Si [Fd-3m], Bi migration by the vacancy mechanism, diamond-cubic, on Si's site, paired with a vacancy of Si, charge +1 by r2SCAN meta-GGA (remark: r2SCAN's barrier changed by -0.30 eV from the smaller supercell to the larger, so it may not be converged in the cell's size; In r2SCAN, at the lowest form, the triplet lies only +0.11 eV from the closed shell before it relaxes, and it has a path only in the smaller cell) => barrier to long-range migration in three dimensions 1.71 eV